Within harmonic transition-state theory on rev-vdW-DF2, H₂* → 2 H* on Ru(101̄1) (remark: this method missed its lab check on barriers; it probably has a faster way to split) is found to have a log10 of the forward rate constant in s⁻¹ (200 °C) of 13.0, a log10 of the forward rate constant in s⁻¹ (300 °C) of 13.1, a log10 of the forward rate constant in s⁻¹ (400 °C) of 13.1, a log10 of the backward rate constant in s⁻¹ (300 °C, per site at unit coverages) of 6.6 and a log10 of the reaction probability per collision from the gas (300 °C) of 0.0.
Within harmonic transition-state theory on optB88-vdW//rev-vdW-DF2, the reaction MoO(C2H4)Cl2* → MoOCl2* + C2H4* on Mo(110) (remark: the same calculation in rev-vdW-DF2 missed its lab check on barriers; further bonds break past the saddle) is found to have a log10 of the forward rate constant in s⁻¹ (200 °C) of 7.0, a log10 of the forward rate constant in s⁻¹ (300 °C) of 8.1, a log10 of the forward rate constant in s⁻¹ (400 °C) of 8.9 and a log10 of the backward rate constant in s⁻¹ (300 °C, per site at unit coverages) of 6.1.